DFT results

We ran RPBE//rev-vdW-DF2 on Ni(CO)2 on the Al/Ni-terminated (110) surface of NiAl at an initial Al(CH3) coverage of 5.3 nm⁻² (slab area 0.94 × 10⁻¹⁴ cm² per cell) (remark: the same calculation in rev-vdW-DF2 missed its lab check on clean surfaces) and found that its E_f (vs. Ni(s), CH4(g), H2O(g), H2(g)) is 3.50 eV and its change in E_ads with respect to the pristine surface (positive = less strongly bound) is -0.12 eV. When the reaction [C5H9O2]* + HfCp(NMe2)3 → NMe2* + [C5H9O2]Hf(C5H5)(NMe2)2* (HfCp(NMe2)3 = (cyclopentadienyl)tris(dimethylamido)hafnium) at a full inhibitor layer of pivalic acid (bound by tBuCOOH → C5H9O2* + ½ H2; 3.4 per nm²), less one molecule per cell, on bare Cu(111) (1.48 nm² cell) is calculated with r²SCAN+rVV10, the qB(reacting Cu, TS) from Bader charge analysis is 0.22 e, the qB(reacting O, TS) from Bader charge analysis is -1.31 e, the qB(reacting Hf, TS) from Bader charge analysis is 2.40 e and the qB(reacting N, TS) from Bader charge analysis is -1.08 e. We ran r²SCAN with semicore states on an O atom (bonded to 3 Ga at 1.88 to 1.92 Å) in amorphous Ga-Zn-O with Ga:Zn = 5:1 (no defects, quench #2) (remark: such values missed their lab check; a learned potential made the glass) and found that its NQCC C_Q for ¹⁷O is 5.16 MHz. When substitutional N on the O site paired with a missing O atom (NO–VO) in wurtzite zinc monoxide (P63mc) (charge -1, Cs symmetry, local vibrational mode: the highest of 3) is calculated with r2SCAN meta-GGA (remark: its lab check passed, but had no case like this), the isotopic shift in harmonic frequency on replacing the defect's ¹⁴N with ¹⁵N is -17.7 cm-1. We ran HSE06 ΔSCF on r²SCAN+rVV10 geometries on an N atom (in C9H22N3, which has no bond to the surface; bonded to H and 2 C; donating an H bond to O) of reacted N,N'-diisopropyl-N'',N''-dimethylguanidine (turned into C9H22N3 (with H from the slab, with no bond to the surface)) on α-cristobalite SiO2(101) with 4.9 single silanols per nm² (coverage 0.61 per nm²) (remark: its lab check passed, but had no case like this; other products may be lower) and found that its N 1s XPS binding energy referred to the vacuum level of the surface before adsorption and calibrated to a single measured peak is 405.27 eV. We ran r²SCAN+rVV10//rev-vdW-DF2 on Ru(Me-amd)2 adsorbed on Ru(0001) (Me-amd: N,N'-dimethylacetamidinate) (remark: the same calculation in rev-vdW-DF2 missed its lab check) and found that its E_f (vs. Ru(s), CH4(g), NH3(g), H2(g)) is 7.28 eV. When the chlorine–chromium neutral-atom pair in isolation (lowest electronic state found, unrestricted calculation) is calculated with scalar-relativistic Hartree-Fock (remark: unlike r2SCAN's), the net number of unpaired spins at a separation of 0.25 Å is 3, the net number of unpaired spins at a separation of 0.35 Å is 3 and the net number of unpaired spins at a separation of 1 Å is 5. When an O atom (bonded to 2 In and 1 Ga at 1.95 to 2.16 Å) in low-density a-InGaZnO4 (ρ = 5.24 g/cm³) (no defects, quench #7) is calculated with HSE06 on r²SCAN geometries (remark: such values missed their lab check; a learned potential made the glass), the NQCC C_Q for ¹⁷O is 5.23 MHz. We ran r²SCAN-D4//ωB97X-D3(BJ) on the gas-phase dissociation Zn(CH2SiMe3)Cl → ZnCl + CH2SiMe3 (remark: not checked against measurements) and found that its bond dissociation energy (BDE) at 0 K is 3.06 eV. We ran rev-vdW-DF2 on r²SCAN+rVV10 geometries on the reaction Zr-O + HCl → Zr-Cl + H-O of one molecule with one Zr-O bond in amorphous ZrO2 (at one 2.05 Å bond picked as typical, with the attacked Zr bonded to 7 O, and the leaving O to 3 Zr at angles of 98° and 140° to the bond) (remark: the same calculation in r2SCAN+rVV10 missed its lab check on reaction energies; a learned potential made the glass; other bonds change too; the search is unsure in glasses with a metal; the molecule falls apart with no barrier; the attacked bond doesn't fully break; includes a lasting rearrangement of the glass) and found that its overall reaction energy from the free gas molecule and guest-free glass to the product (negative if downhill) is 1.43 eV. When solid Al(C7H13N2)(Me)2 (C7H13N2 has SMILES CN=C(C)C=C(C)[N-]C) (molecular crystal, space group Pmmn, 2 formula units per primitive cell) is calculated with PBE0-D4//rev-vdW-DF2 (remark: the same calculation in rev-vdW-DF2 missed its lab check on differences between like compounds; melting and decomposition are ignored; this method overstates metal-organics' vapor pressures, on average over tenfold), the decimal logarithm of the saturated vapour pressure in Pa at 25 °C is 0.8, the decimal logarithm of the saturated vapour pressure in Pa at 50 °C is 2.0, the decimal logarithm of the saturated vapour pressure in Pa at 100 °C is 3.8, the decimal logarithm of the saturated vapour pressure in Pa at 150 °C is 5.3 and the sublimation temperature T_sub at a vapour pressure of 1 mmHg is 327 K. When ε-InNi (P6/mmm) (r2SCAN-relaxed structure) is calculated with r2SCAN meta-GGA, the Sharvin conductance per unit area through the (0001) plane is 0.915 ×10¹⁵ S/m², the Sharvin conductance per unit area through the (10-10) plane is 0.324 ×10¹⁵ S/m², the Sharvin conductance per unit area through the (11-20) plane is 0.326 ×10¹⁵ S/m² and the Sharvin conductance per unit area through the (10-11) plane is 0.709 ×10¹⁵ S/m². When TaCl5 adsorbed on Si(100)-(2×1), with one H on each dimer atom (coverage 0.85 per nm², intact) is calculated with rev-vdW-DF2//r²SCAN+rVV10 (remark: not checked against measurements), the adsorption energy (negative if bound) is -0.71 eV. When the gas-phase dissociative ionization e⁻ + AlCl2(OSiMe3) → AlCl(OSiMe3)⁺ (rearranged) + Cl + 2 e⁻ is calculated with ωB97M-V//ωB97X-D3(BJ) (remark: not checked against measurements), the thermochemical reaction threshold ΔE(0 K) is 11.73 eV. When the gas-phase reaction Ga(OEt)3 + NH3 → Ga(NH2)(OEt)2 + EtOH is calculated with PBE0-D3(BJ) (remark: not checked against measurements; the saddle lies below the separated products; the reactants first form a complex; the barrier from the reactants' complex may be much higher), the Δ‡H (one step, 298 K, from separated reactants) is -32.1 kJ/mol and the entropy change from separated reactants to the transition state of one step (298 K, 1 bar) is -152 J/(mol K). We ran DD-r²SCAN on a Ta interstitial (Ta_i) in baddeleyite-type hafnium(IV) oxide (spin magnetic moments of 0 and 1 μB in charge states +1 and 0, respectively) and found that its ΔQ (+1/0) is 5.93 amu^½ Å and its maximum atomic displacement between charge states +1 and 0 is 0.46 Å. When thermal Rh ALD (precursor: Rh(COD)Cp, reactant: (CH3)3CNH2, substrate: Rh(111)) (doses: 10 Pa for 2 s then 100 Pa for 10 s, with 5 s purges, cod: 1,5-cyclooctadiene) is calculated with a mean-field microkinetic model on r²SCAN+rVV10//rev-vdW-DF2 (worse than guessing on published processes) (remark: this model missed its lab check; the model has no sink for the precursor's carbon, so any that stays limits growth; the slab's lower magnetic state isn't used; no growth of Rh, with solid C favoured; that may be false, as this functional puts deposition too far uphill), the net per-cycle Rh growth at 200 °C is 0.00 atoms/nm², the net per-cycle Rh growth at 300 °C is 0.00 atoms/nm² and the net per-cycle Rh growth at 400 °C is 0.00 atoms/nm². We ran DFT-LDA on polar orthorhombic (Pca21) ZrO2 with Y on 6.25% of the cation sites and compensating vacancies on 1.56% of the O sites (0% biaxially strained (111) film, disorder represented by a single Zr30Y2O63 SQS, concerted polarization flip along the tetragonal pathway) (remark: not checked against measurements) and found that its ΔEsw (switching barrier) is 28.1 meV per formula unit, its end-point energy difference of the switching path (final minus initial) at fixed dopant arrangement is 12.9 meV per formula unit and its ferroelectric polarization Ps along c, half of the total reversal 2P_s is 50.3 μC/cm². We ran harmonic transition-state theory on optB88-vdW//rev-vdW-DF2 on the dissociation of adsorbed SiI3CH3 into adsorbed CH3 and SiI3 on the Si-terminated C54 TiSi2(111) surface (remark: the same calculation in rev-vdW-DF2 missed its lab check on barriers; only an estimate, as no saddle converged) and found that its log10(kf/s⁻¹) at 200 °C is 0.6, its log10(kf/s⁻¹) at 300 °C is 2.9, its log10(kf/s⁻¹) at 400 °C is 4.5, its base-10 logarithm of the per-site reverse rate constant in s⁻¹ at 300 °C and unit coverages is -1.0 and its log10 of the reactive sticking coefficient at 300 °C is -8.1. When the indium–lutetium neutral-atom pair in isolation (lowest state found, referenced to the free atoms) is calculated with scalar-relativistic r²SCAN (remark: not checked against measurements), the E_int at R = 1.5 Å is 33.18 eV, the E_int at R = 1.6 Å is 22.47 eV, the E_int at R = 1.8 Å is 10.26 eV, the E_int at R = 2 Å is 4.167 eV, the E_int at R = 2.2 Å is 1.016 eV and the E_int at R = 2.4 Å is -0.592 eV. When substitutional H on the N site (HN) in ordered Sc0.125Al0.875N (Cm) (ordered alloy, Wyckoff position 4b coordinated by 3 Al and 1 Sc atoms at 1.91 Å on average) is calculated with G0W0 from r²SCAN + r²SCAN relaxation energies (remark: the host's gap may be too narrow; not converged with the cell's size; not checked against measurements), the (2+/+) CTL above the VBM is 3.22 eV, the (+/0) CTL above the VBM is 3.31 eV, the (0/-) CTL above the VBM is 4.54 eV and the (-/2-) CTL above the VBM is 5.13 eV. We ran r²SCAN+rVV10 on the originally bare (0001) face of alpha-Al2O3 after uptake of 5.1 HCl molecules per square nanometer (periodic surface cell, 1.37 nm² in area) (remark: from a provisional projection) and found that its arithmetic mean of the Cl-Al ICOHP over added Cl atoms bonded to 1 Al is -7.96 eV and its ICOBI_avg (Cl–Al) for added Cl with 1 Cl–Al bonds is 0.94. When MoF5* dissociation into MoF4* and F* on the Si-terminated (112) surface of tetragonal MoSi2 with 7.3 preadsorbed H atoms per nm² (slab area 1.24 × 10⁻¹⁴ cm² per cell) is calculated with RPBE//rev-vdW-DF2 (remark: the surface itself rearranges; the layer rearranges into a higher form than its reference, and a lower one may exist; no saddle, as the path falls straight to the products; further bonds break past the saddle), the E_max(proposed path) − E(adsorbed reactant) is 0.25 eV. When Mo_2/F-TiN(111) (full F layer on the next N sites) (lowest-energy geometry found, no chemical reaction with the support) is calculated with DFT (PBEsol) (remark: the same calculation in r2SCAN+rVV10 missed its lab check; rests on an intact structure that is metastable against reacting with the surface; an idealized termination), the energy gain per atom on clustering of isolated adatoms (positive if clustering is favourable) is 2.33 eV, the dissociation energy for loss of one atom as an isolated adatom is 4.67 eV, the formation energy per metal atom (reference: bulk metal) is 4.73 eV and the binding energy per atom relative to free atoms (positive = bound) is 2.39 eV.